{"compound": "Tl₃O(OH)", "space_group": "C2/m, No. 12", "method": "r2SCAN+rVV10", "hole mass (at 9° from c) [m_e]": 0.61, "hole mass (along b) [m_e]": 2.1, "hole mass (at 9° from the normal to the bc plane) [m_e]": 5.0}
{"compound": "Ba₂Rh₄InSn", "space_group": "P3̄m1, No. 164", "method": "r2SCAN", "bulk modulus [GPa]": 70}
{"compound": "RbCaMnCl₆", "space_group": "C2, No. 5", "method": "r2SCAN+U+rVV10", "nearest neighbours (Mn–Cl) [Å]": 2.31, "nearest neighbours (Ca–Cl) [Å]": 2.65, "nearest neighbours (Rb–Cl) [Å]": 3.23}
{"compound": "Rb2KTlCl6", "space_group": "P21/c", "method": "r2SCAN+rVV10", "electron mass (along b) [m_e]": 1.2, "electron mass (at 8° from the normal to the ab plane) [m_e]": 1.3, "electron mass (at 8° from a) [m_e]": 1.7}
{"compound": "V", "space_group": "Pmma, No. 51", "method": "r2SCAN", "states at the Fermi level [per eV per atom]": 1.21}
{"compound": "US₄I", "space_group": "P1̄, No. 2", "method": "r2SCAN+rVV10", "site moments (U) [μB]": 1.32, "site moments (I) [μB]": -0.08}
{"compound": "BiScO₃", "space_group": "Pcca, No. 54", "method": "r2SCAN", "field gradient Vzz (Bi) [×10²¹ V/m²]": -43.7, "field gradient's asymmetry (Bi)": 0.26, "quadrupole coupling size (Bi) [MHz]": 446, "highest NQR line (Bi) [MHz]": 73.9, "field gradient Vzz (Sc) [×10²¹ V/m²]": -2.76, "field gradient's asymmetry (Sc)": 0.12}
{"compound": "Sr₄Au", "space_group": "Pm3̄m, No. 221", "method": "r2SCAN", "interband ε2 (3 eV)": 2.5, "interband ε2 (5 eV)": 1.7}
{"compound": "SrMgIn₂", "space_group": "P4/mmm, No. 123", "method": "r2SCAN", "states at the Fermi level per eV per atom of its element (Sr 4d)": 0.27, "states at the Fermi level per eV per atom of its element (In 5s)": 0.052, "states at the Fermi level per eV per atom of its element (In 5p)": 0.37}
{"compound": "KCeVO5", "space_group": "C2/c", "method": "r2SCAN", "field gradient Vzz (K) [×10²¹ V/m²]": 2.52, "field gradient's asymmetry (K)": 0.94, "quadrupole coupling size (K) [MHz]": 3.68, "highest NQR line (K) [MHz]": 2.09, "field gradient Vzz (Ce) [×10²¹ V/m²]": -17.7, "field gradient's asymmetry (Ce)": 0.64}
{"compound": "C₅H₈NO₈PSr₂", "space_group": "P1̄, No. 2", "method": "r2SCAN+rVV10", "mean Bader charge (Sr) [e]": 1.69, "mean Bader charge (C) [e]": 0.75, "mean Bader charge (P) [e]": 3.66, "mean Bader charge (O) [e]": -1.41, "mean Bader charge (N) [e]": -1.09, "mean Bader charge (H) [e]": 0.20}
{"compound": "BiCrO₃", "space_group": "P2₁/c, No. 14", "experiment": "BiCrO3 (C2/c): saturation moment per atom 0.01 μB (in a saturating field, approximate weak net moment of antiferromagnet, below 120 K)", "method": "r2SCAN+U", "magnetic moment [μB/atom]": 0.0}
{"compound": "CaLa₂In₂", "space_group": "P4/mbm, No. 127", "method": "r2SCAN", "calculated band gap [eV]": 0.0}
{"compound": "CaMg₉Ni₃", "space_group": "C2/m, No. 12", "method": "r2SCAN", "interband ε2 (3 eV)": 7.0, "interband ε2 (5 eV)": 2.6}
{"compound": "TiPd₂Au₆", "space_group": "C2/m, No. 12", "method": "r2SCAN", "field gradient Vzz (Ti) [×10²¹ V/m²]": 1.28, "field gradient's asymmetry (Ti)": 0.58, "quadrupole coupling size (Ti) [MHz]": 7.62, "highest NQR line (Ti) [MHz]": 1.57, "field gradient Vzz (Pd) [×10²¹ V/m²]": -4.50, "field gradient's asymmetry (Pd)": 0.02}
{"compound": "PbHBrF₂", "space_group": "P2₁/m, No. 11", "method": "HSE06", "calculated least direct gap [eV]": 4.47, "calculated band gap with spin-orbit coupling [eV]": 3.80, "calculated least direct gap with spin-orbit coupling [eV]": 3.87}